Simulation summary

tetragonal PbZr0.5Ti0.5O3(001) film (space group P4mm) between two short-circuited SrO-terminated SrIrO3(001) electrodes, 17 cation planes thick, ending in (Zr,Ti)O2, ordered alloy, cubic perovskite SrIrO3 strained to fit the film, abrupt single-domain model | r2SCAN+rVV10 (remark: not checked against measurements; a band edge is near the Fermi level in r2SCAN+rVV10, so carriers may spill into the film) | out-of-plane polarization in the film's middle as a share of the bulk's: 79 %
2H-MoTe2, zirconium substituting for molybdenum (ZrMo), in the growth that favours it most, with chemical potentials relative to the elements of -2.87 eV for Zr and -0.6 eV for Mo | r2SCAN+rVV10 with HSE06 band edges (remark: not checked against measurements) | formation energy with Fermi level at valence band top (charge 0): 1.14 eV | formation energy with Fermi level at valence band top (charge -1): 1.54 eV | formation energy with Fermi level at valence band top (charge -2): 2.22 eV | formation energy with Fermi level in mid gap: 0.94 eV
the reaction SiHBr* → SiBr* + H* on W(110) | r2SCAN+rVV10//rev-vdW-DF2 (remark: not checked against measurements) | reaction energy (each species adsorbed separately): -0.58 eV
the gas-phase ion-pair formation e⁻ + GeH2(SMe2) → GeH(SMe2)⁺ + H⁻ + e⁻ | B2GP-PLYP-D3(BJ)//ωB97X-D3(BJ) (remark: not checked against measurements) | thermochemical threshold energy at 0 K: 8.57 eV
OH-terminated amorphous Al2O3 (7.2 OH nm⁻²), reaction SiMe2(tBu)(NMe2) → SiMe2(tBu)* + NMe2* (SiMe2(tBu)(NMe2) = (tert-butyl)(dimethylamino)dimethylsilane), 1.11 nm² cell, gas at 10 Pa | transition-state theory on r2SCAN+rVV10 (remark: this method missed its lab check on sticking probabilities; a lower path may exist; one patch of a glass that a learned potential made; other bonds change too; the slab has a lower form; with estimated vibrations) | log10 of the prefactor of the reaction from the adsorbed state in s⁻¹ (250 °C): 11.0 | log10 of the rate constant of the reaction from the adsorbed state in s⁻¹ (250 °C): -10.0
Si0.5Ge0.5(100)-(2×1) surface with one H on each dimer atom, after I has replaced 0.8 H per nm², reaction H(surface) + 1/2 I2(g) → I(surface) + 1/2 H2(g), 1.23 nm² cell | rev-vdW-DF2//r2SCAN+rVV10 (remark: r2SCAN+rVV10 missed its lab check on metals; one random arrangement of the alloy) | mean reaction energy (from zero up to this coverage): -1.04 eV
4H-SiC (P63mc), O on C's site, 4H polytype, hexagonal (h) C site, charge +2, no free-carrier scattering, averaged over directions | r2SCAN + T-matrix and Boltzmann transport (remark: this method missed its lab check on dopants that give free carriers; the defect's scattering is probably a little low) | lattice thermal conductivity at 300 K (1e17 defects/cm³): 428 W/(m K) | lattice thermal conductivity at 300 K (1e18 defects/cm³): 420 W/(m K) | lattice thermal conductivity at 300 K (1e19 defects/cm³): 372 W/(m K) | lattice thermal conductivity at 300 K (1e20 defects/cm³): 241 W/(m K) | lattice thermal conductivity at 300 K (1e21 defects/cm³): 110 W/(m K)
SiO2(101) (α-cristobalite, 4.9 single silanols/nm²), band of the O-H stretch of weakly hydrogen-bonded OH bonded to Si (3 modes per cell) at the reacting site before the step O-H* + Si(nPr)(OMe)3 → O-Si(nPr)(OMe)2* + MeOH, 1.6 nm² cell | r2SCAN+rVV10 (remark: such values missed their lab check in r2SCAN+rVV10) | harmonic wavenumber (intensity-weighted mean): 3696 cm-1 | harmonic wavenumber with D in place of H: 2692 cm-1
slab of Ge(111) whose top-layer atoms are each capped with one H, etch step (*Ge)3Ge(OH) + HF(g) → (*Ge)2GeF(OH) + *GeH (HF breaking the Ge-Ge back bond), 1.25 nm² cell | transition-state theory on r2SCAN+rVV10 (remark: this method missed its lab check on barriers; a structure isn't fully relaxed) | log10 of the rate of crossing the barrier in s⁻¹ (from the gas at 1 Torr, per free site, 25 °C): -21.7 | log10 of the rate of crossing the barrier in s⁻¹ (from the gas at 1 Torr, per free site, 250 °C): -11.1 | log10 of the rate of crossing the barrier in s⁻¹ (from the gas at 1 Torr, per free site, 600 °C): -5.3
O-terminated TiN(111) (1 ML of O on the sites of the next N layer, with H on one third of the O atoms), O atom (bonded to Ru, and to 2 Ti of the surface) of intact adsorbed RuO4, coverage 1.08 per nm² | r2SCAN+rVV10 (remark: an idealized termination; partly dissociated, with a bond stretched by over 18%; a bond of the surface opens) | bond length O-Ru: 2.01 Å | shortest bond length O-Ti (to the surface): 1.96 Å | longest bond length O-Ti (to the surface): 1.97 Å | height above the adsorbate-free surface's top heavy atom: 1.9 Å
gaseous Zr(allyl)Cl3, name: (allyl)trichlorozirconium | ωB97M-V without VV10//ωB97X-D3(BJ) | dipole moment: 3.77 D
Sn-adatom defect on free-standing monolayer SnSe in the puckered phase | dielectric-dependent range-separated hybrid r2SCAN (remark: the defect holds the carrier little better than the perfect sheet does; an unsure charge correction; such values missed their lab check) | transition level above valence band (-1/-2): 1.91 eV | transition level below conduction band (-1/-2): 0.29 eV | transition level relative to the vacuum level (-1/-2): -3.18 eV
Y,Ga-codoped polar orthorhombic (Pca2_1) Hf0.5Zr0.5O2 with Y on 3.12% and Ga on 3.12% of the cation sites and compensating vacancies on 1.56% of the O sites, stress-free, one quasi-random Hf15Zr15YGaO63 cell | LDA | mean static permittivity (at fixed strain): 23.7 | static permittivity along the long axis a (at fixed strain): 20.4 | static permittivity along b (at fixed strain): 24.9 | static permittivity along the polar axis c (at fixed strain): 26.0
gas-phase dissociative electron attachment e⁻ + Si(OH)2(OEt) → Si(OH)2 + OEt⁻ | CCSD(T)//ωB97X-D3(BJ) (remark: not checked against measurements) | thermochemical threshold energy at 0 K: 1.20 eV
decomposition of adsorbed RuH(PF2)2(PF3) to adsorbed RuH(PF2)(PF3) and adsorbed PF2 on the Ru(0001) surface | optB88-vdW//rev-vdW-DF2 (remark: this method puts whole depositions too far uphill) | reaction energy (each species adsorbed separately): 0.21 eV
bare Pt(111), reaction [C4H9S]* + Ru(tmm)(CO)3 → [C4H9S]Ru(tmm)(CO)2* + CO (Ru(tmm)(CO)3 = tricarbonyl(trimethylenemethane)ruthenium) at a full inhibitor layer of butanethiol (bound by BuSH → C4H9S* + ½ H2; 5.4 per nm²), less one molecule per cell,, 1.67 nm² cell | optB88-vdW//r2SCAN+rVV10 (remark: not checked against measurements; from a constrained structure, not a true saddle; the true top may be higher) | transition-state energy (relative to the separated reactants): 1.65 eV | activation barrier (from the adsorbed state): 2.45 eV
MoSi2(10-11) surface reaction CHOH* → COH* + H* (hexagonal crystal structure, Si-terminated slab) | r2SCAN+rVV10//rev-vdW-DF2 (remark: not checked against measurements) | reaction energy (each species adsorbed separately): 0.13 eV
ZB AsGa, boron substituting for arsenic (BAs), charge 0, atom: Ga with 1 B at 2.09 Å and 3 As at 2.49 to 2.51 Å, 2.1 Å from the defect | PBEsol ΔSCF on r2SCAN geometries (remark: such values missed their lab check, which had only other elements; one k-point can split like atoms by about 0.3 eV; less sure, as charge may have moved towards the hole) | core-level Ga 2p binding-energy shift (relative to the perfect crystal): -0.40 eV
gaseous W(HCOO)(OH)Cl2 | r2SCAN-D4//ωB97X-D3(BJ) (remark: the singlet is spin-contaminated, so the true gap may be twice this; strong spin-orbit coupling is left out) | energy of the singlet relative to the triplet: 36.4 kJ/mol
gas-phase dissociation WOCl4(OMe2) → WCl4(OMe2) + O | ωB97M-V//ωB97X-D3(BJ) (remark: not checked against measurements) | bond dissociation energy at 0 K: 5.69 eV
gas-phase dissociative ionization e⁻ + Zr(NMe2)3 → Zr(NMe2)2 + NMe2⁺ + 2 e⁻ | B2GP-PLYP-D3(BJ)//ωB97X-D3(BJ) (remark: not checked against measurements; a ground state's spin is unsure; the ion is taken intact, though it has a lower isomer) | thermochemical threshold energy at 0 K: 12.82 eV
low-density amorphous structure of InGaZnO4 at 5.53 grams per cubic centimetre, Ga atom (bonded to 5 O; 2.65 Å from the defect) at interstitial H (charge -1; as a hydroxyl; nearest metals In at 2.5 Å, Ga at 2.6 Å, In at 2.8 Å, In at 2.8 Å and Zn at 2.9 Å) | r²SCAN (remark: such values missed their lab check; a learned potential made the glass; it may ionize in a larger cell; metals trap two of the electrons, and in HSE06 such forms are almost never as stable as charge +1; the sign means little, as η is near 1) | quadrupole coupling C_Q of ⁷¹Ga: 12.7 MHz | field-gradient asymmetry η: 0.97
ordered Sc0.125Al0.875N (Cm), tantalum substituting for aluminum (TaAl), an ordered alloy, on the 2a site with 4 N neighbours at a mean 1.91 Å | r2SCAN with HSE06 band edges | highest stable charge: 2 e
pristine Rh(111), surface Rh atom (bonded to 9 Rh, and to Ge and Cl of the adsorbate; 0.1 Å above the adsorbate-free surface's top heavy atom; one of 2 alike) beside reacted GeCl4 (split into Ge (on Rh) and 4 × Cl (on Rh)), coverage 1.01 per nm² | r2SCAN on r2SCAN+rVV10 geometries (remark: other products may be lower) | Bader charge of Rh (ground state): -0.03 e | Bader charge of Rh (with the core hole, counting its charge): -0.13 e
nitrogen adatom layer on the CoSi2(110) surface exposing both cobalt and silicon, 1.21 nm² cell | r2SCAN+rVV10//rev-vdW-DF2 (remark: not checked against measurements; the surface itself rearranges; may be far too high, as forms that rebuild the surface were set aside) | mean formation energy per adsorbate (14.0 per nm², against N2(g)): -0.69 eV
Ga-Zn-O in the amorphous phase (Ga:Zn at. ratio 5:1), O atom (bonded to 2 Ga and 1 Zn; to 3 Ga and 1 Zn without the defect; 1.90 Å from the defect) at an O vacancy (charge 0; the missing O was bonded to 3 Ga; nearest metals Ga at 1.5 Å, Ga at 1.6 Å, Ga at 2.2 Å, Ga at 3.4 Å and Ga at 3.7 Å) | r²SCAN (remark: such values missed their lab check; a learned potential made the glass) | quadrupole coupling C_Q of ¹⁷O: 5.30 MHz | field-gradient asymmetry η: 0.32
gaseous Fe(OAc)2, name: bis(acetato)iron | ωB97M-V//ωB97X-D3(BJ) (remark: not checked against measurements) | vertical ionization energy: 8.81 eV | adiabatic ionization energy: 8.29 eV | vertical electron affinity: 0.27 eV | adiabatic electron affinity (the anion is rearranged): 0.90 eV | anion vertical detachment energy (the anion is rearranged): 2.16 eV
gas-phase ion-pair formation e⁻ + MoCp2H → MoCpH⁺ + Cp⁻ + e⁻ | ωB97M-V//ωB97X-D3(BJ) (remark: not checked against measurements) | thermochemical threshold energy at 0 K: 9.47 eV
Hg2Sn2Sr (C2/m), r2SCAN structure, axes b < c < a | HSE06 | product ρλ of resistivity and mean free path (constant mean free path, from the conductivity's mean over directions): 43.7 ×10⁻¹⁶ Ω m²
CH2C(CH)CH2* → CH2CCH2* + CH* on Si-terminated tetragonal WSi2(112) | harmonic transition-state theory on optB88-vdW//rev-vdW-DF2 (remark: the same calculation in rev-vdW-DF2 missed its lab check on barriers; the barrier may be too low, as DFT didn't follow the whole path) | log10 of the forward rate constant in s⁻¹ (200 °C): -1.5 | log10 of the forward rate constant in s⁻¹ (300 °C): 1.1 | log10 of the forward rate constant in s⁻¹ (400 °C): 2.9
c-Si, carbon-vacancy complex (CSi–VSi), net spin 0 μB at charge 0 and 1 μB at charge -1 | HSE06 (remark: the spin is unsure; may be a broken-symmetry spin state; such values missed their lab check) | emission width at 0 K (electron capture at charge 0): 0.15 eV | emission width at 0 K (hole capture at charge -1): 0.14 eV
gaseous GeCl(OEt)⁻, doublet, anion of: chloro(ethoxo)germanium | ωB97X-D3(BJ) | Ge-Cl distance: 2.368 Å | Ge-O distance: 1.858 Å | Cl-Ge-O angle: 97 degrees